Computed values

According to r²SCAN, the Ti-Nb-Al compound TiNbAl (space group No. 44) has a volume of 16.9 Å³/atom.